According to transition-state theory on rev-vdW-DF2//r2SCAN+rVV10, the reaction O-H* + Mo(NtBu)2(NMe2)2 → O-Mo(NtBu)2(NMe2)* + HNMe2 (Mo(NtBu)2(NMe2)2 = bis(tert-butylimido)bis(dimethylamido)molybdenum) on amorphous HfO₂ surface bearing 6.7 OH groups per nm² (2.39 nm² supercell, gas pressure 10 Pa) (remark: this method missed its lab check on sticking probabilities; one patch of a glass that a learned potential made) has a Arrhenius activation energy of the reaction from the adsorbed state (250 °C) of 0.10 eV, a log10 of the rate constant of the reaction from the adsorbed state in s⁻¹ (250 °C) of 12.4, a log10 of the reverse rate constant in s⁻¹ (250 °C) of 6.7 and a log10 of the reaction probability per collision (250 °C) of -0.7. At the rev-vdW-DF2//r2SCAN+rVV10 level, tricarbonyl(trimethylenemethane)ruthenium adsorbed on a full inhibitor layer of benzoic acid (bound by PhCOOH → C7H5O2* + ½ H2; 1.9 per nm²), less one molecule per cell, on bare Ru(0001) (1.57 nm² cell) (remark: not checked against measurements) shows a molecular adsorption energy (negative if bound) of -3.36 eV. At the rev-vdW-DF2//r2SCAN+rVV10 level, the reaction O-[C3H9Si]* + Mn(iPr-amd)2 → O-Mn(iPr-amd)* + [C3H9Si]iPr-amd (Mn(iPr-amd)2 = bis(N,N'-diisopropylacetamidinato)manganese) at a full inhibitor layer of (dimethylamino)trimethylsilane (bound by SiMe3(NMe2) + H* → SiC3H9* + C2H7N; 2.8 per nm²) on amorphous SiO₂ surface bearing 4.1 OH groups per nm² (simulation cell cross-section 1.45 nm²) (remark: not checked against measurements; one patch of a glass that a learned potential made; the slab has a lower form) shows a reaction energy (from the separated reactants to the adsorbed products) of 1.52 eV and a reaction energy (from the separated reactants to the separated products) of 0.70 eV. According to RPBE//r2SCAN+rVV10, the reaction C2H5O* → C2H5* + O* at a full inhibitor layer of ethanol (bound by EtOH → C2H5O* + ½ H2; 6.7 per nm²) on clean TiN(100) surface (simulation cell cross-section 1.78 nm²) (remark: r2SCAN+rVV10 missed its lab check on layers' densities and losses; the products may lie far above their lowest places) has a reaction energy (to the adsorbed products) of 1.29 eV. At the transition-state theory on r2SCAN+rVV10 level, MoO2Cl2 adsorbed on a full inhibitor layer of aniline (bound by aniline → C6H6N* + ½ H2; 3.5 per nm²), less one molecule per cell, on W(110)-(2×1)-O (0.5 ML, threefold hollow sites) (simulation cell cross-section 1.70 nm²) (remark: not checked against measurements; with estimated vibrations) shows a Arrhenius activation energy of molecular desorption (400 °C) of 2.63 eV, a log10 of the prefactor of molecular desorption in s⁻¹ (400 °C) of 18.3, a log10 of the rate constant of molecular desorption in s⁻¹ (250 °C) of -7.1, a log10 of the rate constant of molecular desorption in s⁻¹ (400 °C) of -1.4 and a log10 of the rate constant of molecular desorption in s⁻¹ (550 °C) of 2.2. According to transition-state theory on optB88-vdW//r2SCAN+rVV10, HfCl4 adsorbed on a full inhibitor layer of butyltrihydroxysilane (bound by Si(nBu)(OH)3 → SiC4H11O3* + ½ H2; 5.4 per nm²) on bare Cu(111) surface (1.48 nm² supercell, gas pressure 10 Pa) (remark: not checked against measurements; the reference layer relaxed to a lower form; with estimated vibrations) has a log10 of the equilibrium fractional coverage by the intact molecule, ignoring reactions (250 °C) of -9.8.